{"formula": "a-InGaZnO (In:Ga:Zn = 1:1:4)", "case": "Zn atom (bonded to 4 O; 3.12 Å from the defect) at an O vacancy with one H 3.0 Å away (charge -1; as H on metal; the missing O was bonded to 1 In and 2 Zn; the metals nearest to the vacant site are In at 1.5 Å, Zn at 1.7 Å, Zn at 2.6 Å, Ga at 3.1 Å and Zn at 3.1 Å)", "xc": "HSE06 on r²SCAN geometries", "remark": "such values missed their lab check; a learned potential made the glass; metals trap two of the electrons, and in HSE06 such forms are almost never as stable as charge +1", "quadrupole coupling C_Q of ⁶⁷Zn [MHz]": 23.1}
{"formula": "amorphous ternary oxide containing indium and zinc in a mole ratio of 1 to 5", "case": "Zn atom (bonded to 4 O at 1.93 to 2.28 Å), defect-free, melt-quenched sample 4", "xc": "r2SCAN meta-GGA", "remark": "such values missed their lab check; a learned potential made the glass", "quadrupole coupling C_Q of ⁶⁷Zn [MHz]": 25.0, "field-gradient asymmetry η": 0.28}
{"formula": "amorphous ternary oxide containing gallium and zinc in a mole ratio of 1 to 2", "case": "Zn atom (bonded to 4 O; 3.56 Å from the defect) at interstitial H (charge +1; as a hydroxyl; nearest metals Zn at 2.2 Å, Ga at 2.5 Å, Zn at 2.5 Å, Zn at 2.9 Å and Ga at 3.0 Å)", "xc": "HSE06 on r²SCAN geometries", "remark": "such values missed their lab check; a learned potential made the glass; the sign means little, as η is near 1", "quadrupole coupling C_Q of ⁶⁷Zn [MHz]": -20.2}
{"formula": "amorphous ternary oxide containing gallium and zinc in a mole ratio of 1 to 1", "case": "Zn atom (bonded to 4 O; 2.44 Å from the defect) at an O vacancy holding one H (charge -1; as H on metal; the missing O was bonded to 1 Ga and 3 Zn; nearest metals Zn at 1.7 Å, Ga at 1.7 Å, Zn at 1.8 Å, Zn at 2.1 Å and Zn at 3.7 Å)", "xc": "HSE06 on r²SCAN geometries", "remark": "such values missed their lab check; a learned potential made the glass; it may ionize in a larger cell; metals trap two of the electrons", "quadrupole coupling C_Q of ⁶⁷Zn [MHz]": 11.0}
{"formula": "amorphous ternary oxide containing gallium and zinc in a mole ratio of 1 to 5", "case": "Zn atom (bonded to 4 O; to 5 O without the defect; 2.64 Å from the defect) at interstitial H (charge -1; as H on metal; nearest metals Zn at 1.8 Å, Zn at 1.8 Å, Zn at 2.6 Å, Zn at 2.8 Å and Zn at 2.8 Å)", "xc": "r2SCAN meta-GGA", "remark": "such values missed their lab check; a learned potential made the glass; usually not the lowest form at this charge; the sign means little, as η is near 1", "quadrupole coupling C_Q of ⁶⁷Zn [MHz]": 28.2, "field-gradient asymmetry η": 0.96}
{"formula": "amorphous ternary oxide containing indium and zinc in a mole ratio of 1 to 1", "case": "Zn atom (bonded to 4 O; 2.34 Å from the defect) at interstitial H (charge -1; as a hydroxyl; nearest metals Zn at 2.3 Å, Zn at 2.5 Å, In at 2.8 Å, Zn at 3.3 Å and In at 3.3 Å)", "xc": "HSE06 on r²SCAN geometries", "remark": "such values missed their lab check; a learned potential made the glass; it may ionize in a larger cell; metals trap two of the electrons, and in HSE06 such forms are almost never as stable as charge +1", "quadrupole coupling C_Q of ⁶⁷Zn [MHz]": 31.6}
{"formula": "amorphous ternary oxide containing indium and zinc in a mole ratio of 1 to 2", "case": "Zn atom (bonded to 4 O; 3.11 Å from the defect) at interstitial H (charge -1; as H on metal; nearest metals Zn at 1.6 Å, In at 2.2 Å, Zn at 2.4 Å, In at 3.1 Å and Zn at 3.1 Å)", "xc": "r2SCAN meta-GGA", "remark": "such values missed their lab check; a learned potential made the glass; usually not the lowest form at this charge", "quadrupole coupling C_Q of ⁶⁷Zn [MHz]": 25.2, "field-gradient asymmetry η": 0.38}
{"formula": "amorphous ternary oxide containing indium and zinc in a mole ratio of 1 to 3", "case": "Zn atom (bonded to 4 O at 1.94 to 2.03 Å), defect-free, melt-quenched sample 7", "xc": "r2SCAN meta-GGA", "remark": "such values missed their lab check; a learned potential made the glass", "quadrupole coupling C_Q of ⁶⁷Zn [MHz]": -10.8, "field-gradient asymmetry η": 0.36}
{"formula": "a-InGaZnO (In:Ga:Zn = 5:1:6)", "case": "Zn atom (bonded to 5 O; 3.85 Å from the defect) at interstitial H (charge -1; as a hydroxyl; nearest metals Zn at 2.6 Å, In at 2.7 Å, Ga at 2.8 Å, In at 2.9 Å and In at 2.9 Å)", "xc": "LAK on r²SCAN geometries", "remark": "such values missed their lab check; a learned potential made the glass; it may ionize in a larger cell; metals trap two of the electrons, and in HSE06 such forms are almost never as stable as charge +1", "quadrupole coupling C_Q of ⁶⁷Zn [MHz]": 22.6}
{"formula": "amorphous InGaZnO4 quenched at 3 K/ps", "case": "Zn atom (bonded to 4 O; 3.89 Å from the defect) at an O vacancy holding one H (charge +1; as H on metal; the missing O was bonded to 2 In and 2 Zn; nearest metals Zn at 1.9 Å, In at 2.0 Å, Zn at 2.3 Å, In at 2.4 Å and Ga at 3.4 Å)", "xc": "LAK on r²SCAN geometries", "remark": "such values missed their lab check; a learned potential made the glass", "quadrupole coupling C_Q of ⁶⁷Zn [MHz]": -24.4}
{"formula": "amorphous Ga-Zn oxide (Ga:Zn = 2:1)", "case": "Zn atom (with a share of the trapped electrons; neighbours O at 1.96 and 2.08 Å; nearest metal Zn at 2.31 Å; 3.88 Å from the defect) at interstitial H (charge -1; as a hydroxyl; nearest metals Ga at 2.5 Å, Zn at 2.5 Å, Zn at 2.5 Å, Zn at 2.6 Å and Ga at 2.7 Å)", "xc": "HSE06 on r²SCAN geometries", "remark": "such values missed their lab check; a learned potential made the glass; metals trap two of the electrons; includes a lasting rearrangement of the glass; the sign means little, as η is near 1", "quadrupole coupling C_Q of ⁶⁷Zn [MHz]": 35.3, "field-gradient asymmetry η": 0.90}
{"formula": "a-InGaZnO (In:Ga:Zn = 1:3:6)", "case": "Zn atom (bonded to 4 O; 3.68 Å from the defect) at an O vacancy holding one H (charge -1; as H on metal; the missing O was bonded to 1 Ga and 3 Zn; nearest metals Zn at 1.5 Å, Ga at 1.7 Å, Zn at 2.0 Å, Zn at 2.3 Å and Ga at 3.5 Å)", "xc": "r2SCAN meta-GGA", "remark": "such values missed their lab check; a learned potential made the glass; metals trap two of the electrons, and in HSE06 such forms are almost never as stable as charge +1", "quadrupole coupling C_Q of ⁶⁷Zn [MHz]": 28.0, "field-gradient asymmetry η": 0.89}